Calculated properties

When BaIrGa<sub>2</sub> in R-3m is calculated with PBEsol, the resistivity times mean free path, ρλ (mean over directions) is 11.29 10⁻¹⁶ Ω m², the resistivity times mean free path, ρλ (in the basal plane) is 8.620 10⁻¹⁶ Ω m², the resistivity times mean free path, ρλ (along c) is 29.64 10⁻¹⁶ Ω m², the Poisson's ratio (Hill average) is 0.320, the longitudinal speed of sound in a polycrystal is 3.663 km/s and the transverse speed of sound in a polycrystal is 1.883 km/s.
When Ti<sub>2</sub>AgCu in P4mm is calculated with PBEsol, the resistivity times mean free path, ρλ (mean over directions) is 12.32 10⁻¹⁶ Ω m², the resistivity times mean free path, ρλ (in the basal plane) is 10.67 10⁻¹⁶ Ω m², the resistivity times mean free path, ρλ (along c) is 17.83 10⁻¹⁶ Ω m², the Poisson's ratio (Hill average) is 0.304, the longitudinal speed of sound in a polycrystal is 5.516 km/s and the transverse speed of sound in a polycrystal is 2.924 km/s.
We ran PBEsol on TiAuZn<sub>2</sub> in P4/mmm and found that its resistivity times mean free path, ρλ (mean over directions) is 7.959 10⁻¹⁶ Ω m², its resistivity times mean free path, ρλ (in the basal plane) is 6.632 10⁻¹⁶ Ω m², its resistivity times mean free path, ρλ (along c) is 13.27 10⁻¹⁶ Ω m² and its Poisson's ratio (Hill average) is 0.357.
When TiTaMoRu in P4mm is calculated with PBEsol, the resistivity times mean free path, ρλ (mean over directions) is 8.241 10⁻¹⁶ Ω m², the resistivity times mean free path, ρλ (in the basal plane) is 7.488 10⁻¹⁶ Ω m², the resistivity times mean free path, ρλ (along c) is 10.32 10⁻¹⁶ Ω m², the Poisson's ratio (Hill average) is 0.330, the longitudinal speed of sound in a polycrystal is 5.521 km/s and the transverse speed of sound in a polycrystal is 2.779 km/s.
We ran PBEsol on ZrIr<sub>2</sub>Ga in I4/mmm and found that its resistivity times mean free path, ρλ (mean over directions) is 13.77 10⁻¹⁶ Ω m², its resistivity times mean free path, ρλ (in the basal plane) is 49.59 10⁻¹⁶ Ω m², its resistivity times mean free path, ρλ (along c) is 5.631 10⁻¹⁶ Ω m², its Poisson's ratio (Hill average) is 0.343, its longitudinal speed of sound in a polycrystal is 4.818 km/s and its transverse speed of sound in a polycrystal is 2.353 km/s.
We ran PBEsol on Sc<sub>2</sub>SbS in P-6m2 and found that its resistivity times mean free path, ρλ (mean over directions) is 18.99 10⁻¹⁶ Ω m², its resistivity times mean free path, ρλ (in the basal plane) is 15.83 10⁻¹⁶ Ω m², its resistivity times mean free path, ρλ (along c) is 31.61 10⁻¹⁶ Ω m², its Poisson's ratio (Hill average) is 0.258, its longitudinal speed of sound in a polycrystal is 5.486 km/s and its transverse speed of sound in a polycrystal is 3.132 km/s.
We ran PBEsol on MgTaIr<sub>2</sub> in I4/mmm and found that its resistivity times mean free path, ρλ (mean over directions) is 15.91 10⁻¹⁶ Ω m², its resistivity times mean free path, ρλ (in the basal plane) is 131.4 10⁻¹⁶ Ω m², its resistivity times mean free path, ρλ (along c) is 5.768 10⁻¹⁶ Ω m², its Poisson's ratio (Hill average) is 0.290, its longitudinal speed of sound in a polycrystal is 4.971 km/s and its transverse speed of sound in a polycrystal is 2.704 km/s.
When HfTaNb in P3m1 is calculated with PBEsol, the resistivity times mean free path, ρλ (mean over directions) is 8.072 10⁻¹⁶ Ω m², the resistivity times mean free path, ρλ (in the basal plane) is 9.796 10⁻¹⁶ Ω m², the resistivity times mean free path, ρλ (along c) is 5.972 10⁻¹⁶ Ω m², the Poisson's ratio (Hill average) is 0.362, the longitudinal speed of sound in a polycrystal is 4.088 km/s and the transverse speed of sound in a polycrystal is 1.899 km/s.
When TaRuGe in P-6m2 is calculated with PBEsol, the resistivity times mean free path, ρλ (mean over directions) is 9.736 10⁻¹⁶ Ω m², the resistivity times mean free path, ρλ (in the basal plane) is 13.76 10⁻¹⁶ Ω m², the resistivity times mean free path, ρλ (along c) is 6.142 10⁻¹⁶ Ω m², the Poisson's ratio (Hill average) is 0.326, the longitudinal speed of sound in a polycrystal is 5.294 km/s and the transverse speed of sound in a polycrystal is 2.693 km/s.
We ran PBEsol on TiRuAuSn in I-4m2 and found that its resistivity times mean free path, ρλ (mean over directions) is 12.73 10⁻¹⁶ Ω m², its resistivity times mean free path, ρλ (in the basal plane) is 11.08 10⁻¹⁶ Ω m², its resistivity times mean free path, ρλ (along c) is 18.11 10⁻¹⁶ Ω m², its Poisson's ratio (Hill average) is 0.386, its longitudinal speed of sound in a polycrystal is 4.496 km/s and its transverse speed of sound in a polycrystal is 1.935 km/s.
When Hf<sub>2</sub>TiAl in P4/mmm is calculated with PBEsol, the resistivity times mean free path, ρλ (mean over directions) is 13.38 10⁻¹⁶ Ω m², the resistivity times mean free path, ρλ (in the basal plane) is 13.08 10⁻¹⁶ Ω m², the resistivity times mean free path, ρλ (along c) is 14.03 10⁻¹⁶ Ω m², the Poisson's ratio (Hill average) is 0.253, the longitudinal speed of sound in a polycrystal is 4.633 km/s and the transverse speed of sound in a polycrystal is 2.664 km/s.
We ran PBEsol on LaPtZn in P-6m2 and found that its resistivity times mean free path, ρλ (mean over directions) is 13.11 10⁻¹⁶ Ω m², its resistivity times mean free path, ρλ (in the basal plane) is 12.48 10⁻¹⁶ Ω m², its resistivity times mean free path, ρλ (along c) is 14.59 10⁻¹⁶ Ω m² and its Poisson's ratio (Hill average) is 0.427.
When Ta<sub>2</sub>GaC in R3m is calculated with PBEsol, the resistivity times mean free path, ρλ (mean over directions) is 12.59 10⁻¹⁶ Ω m², the resistivity times mean free path, ρλ (in the basal plane) is 9.339 10⁻¹⁶ Ω m², the resistivity times mean free path, ρλ (along c) is 41.35 10⁻¹⁶ Ω m², the Poisson's ratio (Hill average) is 0.249, the longitudinal speed of sound in a polycrystal is 5.395 km/s and the transverse speed of sound in a polycrystal is 3.119 km/s.
We ran PBEsol on PtRhAl<sub>2</sub> in I4/mmm and found that its resistivity times mean free path, ρλ (mean over directions) is 11.23 10⁻¹⁶ Ω m², its resistivity times mean free path, ρλ (in the basal plane) is 17.83 10⁻¹⁶ Ω m², its resistivity times mean free path, ρλ (along c) is 6.457 10⁻¹⁶ Ω m², its Poisson's ratio (Hill average) is 0.318, its longitudinal speed of sound in a polycrystal is 5.522 km/s and its transverse speed of sound in a polycrystal is 2.855 km/s.
When Ba<sub>2</sub>SrIn in P4/mmm is calculated with PBEsol, the resistivity times mean free path, ρλ (mean over directions) is 34.28 10⁻¹⁶ Ω m², the resistivity times mean free path, ρλ (in the basal plane) is 28.07 10⁻¹⁶ Ω m², the resistivity times mean free path, ρλ (along c) is 61.51 10⁻¹⁶ Ω m², the Poisson's ratio (Hill average) is 0.231, the longitudinal speed of sound in a polycrystal is 2.521 km/s and the transverse speed of sound in a polycrystal is 1.492 km/s.
When CaLaS<sub>2</sub> in P4/mmm is calculated with PBEsol, the resistivity times mean free path, ρλ (mean over directions) is 18.98 10⁻¹⁶ Ω m², the resistivity times mean free path, ρλ (in the basal plane) is 18.20 10⁻¹⁶ Ω m², the resistivity times mean free path, ρλ (along c) is 20.77 10⁻¹⁶ Ω m², the Poisson's ratio (Hill average) is 0.257, the longitudinal speed of sound in a polycrystal is 5.616 km/s and the transverse speed of sound in a polycrystal is 3.211 km/s.
When ordered TaW<sub>0.5</sub>Mo<sub>0.5</sub> in P4/mmm is calculated with PBEsol, the resistivity times mean free path, ρλ (mean over directions) is 6.907 10⁻¹⁶ Ω m², the resistivity times mean free path, ρλ (in the basal plane) is 6.836 10⁻¹⁶ Ω m², the resistivity times mean free path, ρλ (along c) is 7.055 10⁻¹⁶ Ω m², the Poisson's ratio (Hill average) is 0.351, the longitudinal speed of sound in a polycrystal is 4.759 km/s and the transverse speed of sound in a polycrystal is 2.280 km/s.
When Pd<sub>2</sub>PtAl in P4/mmm is calculated with PBEsol, the resistivity times mean free path, ρλ (mean over directions) is 8.419 10⁻¹⁶ Ω m², the resistivity times mean free path, ρλ (in the basal plane) is 7.752 10⁻¹⁶ Ω m², the resistivity times mean free path, ρλ (along c) is 10.17 10⁻¹⁶ Ω m², the Poisson's ratio (Hill average) is 0.356, the longitudinal speed of sound in a polycrystal is 4.844 km/s and the transverse speed of sound in a polycrystal is 2.291 km/s.
When PtAg2In in I-4m2 is calculated with PBEsol (remark: doubtful: it relaxed to a cell whose proportions differ from the given one's by over 8%), the resistivity times mean free path, ρλ (mean over directions) is 9.252 10⁻¹⁶ Ω m², the resistivity times mean free path, ρλ (in the basal plane) is 10.14 10⁻¹⁶ Ω m², the resistivity times mean free path, ρλ (along c) is 7.870 10⁻¹⁶ Ω m², the Poisson's ratio (Hill average) is 0.393, the longitudinal speed of sound in a polycrystal is 3.813 km/s and the transverse speed of sound in a polycrystal is 1.600 km/s.
When WNi<sub>2</sub>Ag in P4/mmm is calculated with PBEsol, the resistivity times mean free path, ρλ (mean over directions) is 8.556 10⁻¹⁶ Ω m², the resistivity times mean free path, ρλ (in the basal plane) is 7.834 10⁻¹⁶ Ω m², the resistivity times mean free path, ρλ (along c) is 10.49 10⁻¹⁶ Ω m², the Poisson's ratio (Hill average) is 0.329, the longitudinal speed of sound in a polycrystal is 4.915 km/s and the transverse speed of sound in a polycrystal is 2.482 km/s.
When Ca<sub>2</sub>LaNi in P4mm is calculated with PBEsol, the resistivity times mean free path, ρλ (mean over directions) is 19.93 10⁻¹⁶ Ω m², the resistivity times mean free path, ρλ (in the basal plane) is 17.70 10⁻¹⁶ Ω m², the resistivity times mean free path, ρλ (along c) is 26.66 10⁻¹⁶ Ω m², the Poisson's ratio (Hill average) is 0.311, the longitudinal speed of sound in a polycrystal is 3.502 km/s and the transverse speed of sound in a polycrystal is 1.836 km/s.
We ran PBEsol on HfZrSiP in R3m and found that its resistivity times mean free path, ρλ (mean over directions) is 13.63 10⁻¹⁶ Ω m², its resistivity times mean free path, ρλ (in the basal plane) is 15.98 10⁻¹⁶ Ω m², its resistivity times mean free path, ρλ (along c) is 10.52 10⁻¹⁶ Ω m², its Poisson's ratio (Hill average) is 0.354, its longitudinal speed of sound in a polycrystal is 5.049 km/s and its transverse speed of sound in a polycrystal is 2.398 km/s.
We ran PBEsol on MgAuCu2 in I-4m2, no. 119 and found that its resistivity times mean free path, ρλ (mean over directions) is 8.185 10⁻¹⁶ Ω m², its resistivity times mean free path, ρλ (in the basal plane) is 8.494 10⁻¹⁶ Ω m², its resistivity times mean free path, ρλ (along c) is 7.629 10⁻¹⁶ Ω m² and its Poisson's ratio (Hill average) is 0.360.
We ran PBEsol on TaPt in P4/mmm and found that its resistivity times mean free path, ρλ (mean over directions) is 8.449 10⁻¹⁶ Ω m², its resistivity times mean free path, ρλ (in the basal plane) is 8.076 10⁻¹⁶ Ω m², its resistivity times mean free path, ρλ (along c) is 9.310 10⁻¹⁶ Ω m², its Poisson's ratio (Hill average) is 0.294, its longitudinal speed of sound in a polycrystal is 4.760 km/s and its transverse speed of sound in a polycrystal is 2.571 km/s.